First-principles data

compound  symmetry  case  functional  remark  result  lab value
abstraction HfF4(g) + CH3(g) → HfF3(g) + CH3F(g)  -  -  ωB97M-V//ωB97X-D3(BJ)  -  κ_Eckart (highest TS, 100 °C) 2; κ_Eckart (highest TS, 200 °C) 1.5; κ_Eckart (highest TS, 300 °C) 1.3; κ_Eckart (highest TS, 400 °C) 1.2  -
gaseous TaMe2⁻  -  triplet, anion of: dimethyltantalum  PBE0-D3(BJ)//ωB97X-D3(BJ)  a ground state's spin is unsure  electronic energy of the S = 2 state relative to the S = 1 state 0.20 eV  -
diamond cubic Si  Fd-3m  Cu on Si's site, net spin 1 μB at charge 0 and 0 μB at charge -1  r2SCAN  the spin is unsure; this method missed its lab check  charge-state transition level (0/−) referenced to the VBM 0.31 eV; charge-state transition level (0/−) under the CBM 0.46 eV  Si (Fd-3m): defect level above the valence band = 0.53 eV (for Cu, acceptor, defect configuration uncertain, Hall effect or DLTS)
the aqueous cleavage of the Al-As bond of AlCl2(H2O)-AsH2 (a cluster model of AlAs) by acid hydrolysis with H3O⁺  -  3 further explicit waters, etchant at 1 mol/L, hydrolysis  ωB97M-V/SMD//B3LYP-D4  this method missed its lab check; the metal has fewer neighbors than in many solids, so may react far more easily than its film; the metal may hold too few waters; ωB97M-V's barriers on metals are below measured ones  Gibbs energy of activation at 25 °C taken as the largest increase from the reactants or any preceding minimum 45.3 kJ mol⁻¹; log10 of the per-bond transition state theory rate in s⁻¹ at 25 °C in 1 M etchant 4.9  -
I-precovered Mo(110) (6.2 I per nm²) with adsorbed MoCl  -  lateral cell area: 1.12 nm²  optB88-vdW//rev-vdW-DF2  the same calculation in rev-vdW-DF2 missed its lab check on clean surfaces  formation energy referenced to solid Mo and gas-phase HCl and H2 -0.23 eV; change in adsorption energy relative to the clean surface (positive = weaker binding) 0.64 eV  -
bare W(110)  -  reaction HfCp(NMe2)3 → C11H22HfN3* + H* (by C-H scission; HfCp(NMe2)3 = (cyclopentadienyl)tris(dimethylamido)hafnium) at a full inhibitor layer of pyridine (bound by pyridine → C5H4N* + ½ H2; 4.7 per nm²), 1.48 nm² cell, gas at 10 Pa  transition-state theory on r²SCAN+rVV10  not checked against measurements; a product has no bond to the surface, and might desorb; assumes that the H is carried off; with estimated vibrations  log10 of the net rate per site in s⁻¹ at 150 °C, ignoring competing reactions -32.1; log10 of the net rate per site in s⁻¹ at 250 °C, ignoring competing reactions -27.3; log10 of the net rate per site in s⁻¹ at 350 °C, ignoring competing reactions -24.1  -
the aqueous cleavage of the Ta-N bond of TaO(OH)2-NHTaO(OH)2 (a cluster model of the oxidised surface of a nitride of Ta) by OH⁻  -  3 further explicit waters, etchant at 1 mol/L, hydrolysis  B3LYP-D4/C-PCM  this method missed its lab check; the metal has fewer neighbors than in many solids, so may react far more easily than its film; the metal may hold too few waters; ωB97M-V's barriers on metals are below measured ones; forms with a further bridge, which can be much lower, were left out  G(top) − G(bottom) at 25 °C for the two points that set the ωB97M-V barrier 30.1 kJ mol⁻¹  -
coherently strained Au film on a WS2 monolayer  -  -  rev-vdW-DF2  the same calculation in r2SCAN+rVV10 missed its lab check on wetting  ΔEf (ML 1) per atom vs. unstrained bulk metal, negative for wetting 1.01 eV; ΔE per atom for adding monolayer 2 from unstrained bulk metal 0.16 eV; ΔE per atom for adding monolayer 3 from unstrained bulk metal -0.04 eV; Δγ for the first monolayer, bulk-metal reference 1.86 J/m²; binding energy per atom of the first monolayer relative to free atoms (positive = bound) 2.36 eV  -
amorphous InGaZnO4 cooled from the melt at 270 K/ps  -  O atom (neighbours Ga at 1.88 Å (which has 4 O), In at 2.18 Å (6 O), In at 2.26 Å (5 O), In at 2.29 Å (5 O); 2.72 Å from the defect) at an O vacancy (charge 0; the missing O was bonded to 2 In and 2 Zn; nearest metals Zn at 1.5 Å, Zn at 1.9 Å, In at 1.9 Å, In at 2.4 Å and Ga at 3.5 Å), broadening width 1 eV, energies corrected to reproduce the experimental peak in ZnO  r²SCAN with half a core hole  not checked against measurements; a learned potential made the glass  O K-edge σ_abs at peak 1 of 2 0.92 Mb; O K-edge absorption cross section at the 2nd of 2 peaks 1.35 Mb  -
CdHf2  I4/mmm  -  RPBE  -  lattice parameter a 3.121 Å; c-axis length 13.997 Å  a = 3.27, c = 11.88 Å (MoSi2 type)
a-SiO2 (4.1 OH/nm²)  -  reaction OctSH → C8H17S* + H* (by S-H scission, opening one of the surface's Si-O bonds; OctSH = 1-octanethiol), slab cell with a surface area of 2.90 nm²  optB88-vdW//r²SCAN+rVV10  r2SCAN+rVV10 missed its lab check on barriers; a lower path may exist; one patch of a glass that a learned potential made; the slab has a lower form  activation barrier relative to the adsorbed state 1.90 eV; TS energy relative to separated reactants 0.58 eV  -
WCl5 adsorbed on Ru(0001) precovered with 1 ML H in fcc hollows  -  adsorbed without dissociation, 0.99/nm²  r²SCAN+rVV10  -  minimum non-bonding separation of adsorbate Cl from surface Ru 3.54 Å; largest W-Cl bond length change, adsorbed minus free molecule 0.025 Å  -